| crystal | symmetry | case | method | remark | result |
|---|---|---|---|---|---|
| trigonal Pb2SnS2Te | P-3m1, #164 | - | HSE06 | - | computed largest gap near E_F 0.585 eV; computed E_gap (HOMO-LUMO) 0.585 eV |
| KNaPb2Br6 | R3 | - | HSE06 | - | computed largest gap near E_F 3.456 eV; computed E_gap (HOMO-LUMO) 3.456 eV |
| VFe2Pd6 | Fmmm | (010) surface, 11.2 Å film | PBEsol | doubtful | work function Φ 4.7 eV |
| Ca2Cu2Sn | C2/c | (010) surface, 11.2 Å film | r2SCAN | - | work function Φ 3.3 eV |
| monoclinic La3Au8In3 | C2/m, #12 | In_La⁰ (18-fold site), 28-atom supercell | mBEEF | - | D(E) averaged from about 0.4 eV below to about 0.4 eV above E_F 0.457 states/eV per atom |
| Sc4Ni2ZnGa | R-3m | (10-10) surface, 5.3 Å film | HSEsol | doubtful: it includes the strain energy of another functional's geometry | γ_surf 1.6 J/m2 |
| monoclinic Ta3WMo(010) slab | C2/m, #12 | film 6.8 angstroms in thickness | r2SCAN | - | work function Φ 4.8 eV |
| Zn2PBr | P-4m2 | Se substituting for Br, 1 in 8 | PET-OMat-S (machine-learned potential) | - | ΔE_sub 0.3 eV |
| orthorhombic ZrPdSb | Pnma, #62 | - | HSE06 | - | computed E_g 0.0 eV |
| tetragonal Mg5Rh4In(110) slab | P4/mmm, #123 | film 6.6 angstroms in thickness | HSE06 | doubtful: it includes the strain energy of another functional's geometry | γ_surf 1.4 J/m2 |
| Ni4In3Bi3 | Pm | - | PET-OMat-S (machine-learned potential) | - | formation energy from the elements 0.0 eV per atom |
| cubic Sc2Rh6B(111) slab | Fm-3m, #225 | film 18.3 angstroms in thickness | PBEsol | - | D(E) averaged from about 0.2 eV below to about 0.2 eV above E_F 0.799 states/eV per atom |
| CsRbHOCl | Cm | neutral Cl vacancy, 30-atom cell, from the pure elements | r2SCAN+D4 | - | formation energy 4.9 eV |
| orthorhombic ordered W0.2Mo0.8Ge2 | Fmmm, #69 | - | r2SCAN | - | lattice parameter a 4.696 Å; unit-cell parameter b 8.188 Å; c-axis lattice parameter 23.48 Å; volumetric mass density 9.522 g/cm³; mean distance to the closest neighbouring atom 2.664 Å; smallest interatomic separation 2.647 Å |
| SrTeO4 | P2/c | (010) surface, 12.1 Å film | HISS+SOC | - | CBM depth below vacuum 2.5 eV |
| trigonal Ta4SbS7 | P-3m1, #164 | distant pair | HSE06+D3(BJ) | doubtful: it includes the strain energy of another functional's geometry | pair interaction energy (negative = attractive) 0.408 eV |
| alpha-TiPt | - | Zr_Ti, x_Zr = 6.25% | r2SCAN | - | D(E) averaged from about 0.4 eV below to about 0.4 eV above E_F 0.868 states/eV per atom |
| rhombohedral Pt2AgB | R3m, #160 | - | r2SCAN | - | lattice parameter a 3.121 Å; c-axis lattice parameter 20.44 Å; volumetric mass density 14.70 g/cm³; mean distance to the closest neighbouring atom 2.328 Å; smallest interatomic separation 2.147 Å |
| monoclinic ScCu4In3O8 | P2/m, #10 | V_In⁰ (site 2 of 3), 32-atom supercell | r2SCAN+D3(BJ)-ATM | - | total magnetic moment per cell 3 μ_B; largest atomic spin magnetic moment 0.273 μ_B |
| tetragonal Pb2HfNbO6 | I4mm, #107 | - | r2SCAN | - | D(E) averaged from about 0.4 eV below to about 0.4 eV above E_F 0.397 states/eV per atom |
| monoclinic YCu3P2(001) slab | C2/m, #12 | film 12.7 angstroms in thickness | PET-OMat-S (machine-learned potential) | - | γ_surf 0.9 J/m2 |
| β-MoB(100) slab | Cmcm, #63 | film 7.8 angstroms in thickness | PET-OMat-S (machine-learned potential) | - | γ_surf 3.4 J/m2 |
| W2C | Pbcn | P substituting for C, 1 in 8 | HSE06 | - | D(E) averaged from about 0.4 eV below to about 0.4 eV above E_F 0.402 states/eV per atom |
| Ba2AgIn2 | C2/m | (010) surface, 10.4 Å film | HSE06 | doubtful: it includes the strain energy of another functional's geometry | γ_surf 0.6 J/m2 |
| tetragonal Al2SiTe | I-42d, #122 | - | r2SCAN | - | bulk modulus B_0 59 GPa |
| K2WO3S | C2/m | neutral W vacancy, 28-atom cell, from the pure elements | r2SCAN+rVV10 | doubtful: it includes the strain energy of another functional's geometry | formation energy 4.0 eV |
| monoclinic Y2Ir3Si5 | C2/c, #15 | Ga_Si (site 3 of 3), substitution level 1/20 | HSE06 | doubtful: the cell isn't fully relaxed | ΔE_sub 0.5 eV |
| La6CSb2 | - | (111) film, with a thickness of about 12 Å, orientation given in the ordered crystal's own axes | PBEsol | - | lattice parameter a 7.050 Å; mean distance to the closest neighbouring atom 2.705 Å; thickness d from the bottommost to the topmost atom 8.615 Å |
| Sn3Ge2SiN8 | R3m | neutral N vacancy (site 4 of 4), 56-atom cell | HISS | doubtful: the step to a band edge, which was taken from another method's bands, may not hold here | computed largest gap near E_F 1.743 eV |
| monoclinic Y4CoAg(100) slab | C2/c, #15 | film 4.1 angstroms in thickness | r2SCAN | doubtful: it includes the strain energy of another functional's geometry | γ_surf 1.3 J/m2 |
| rhombohedral KOsF6(11-20) slab | R-3, #148 | film 7.5 angstroms in thickness | HSE06 | - | IP 9.2 eV |
| tetragonal HfRh2Ag | P4/mmm, #123 | Hf_Ag⁰, vs. pure elements, 32 atoms/cell | r2SCAN+SOC | - | formation energy -2.2 eV |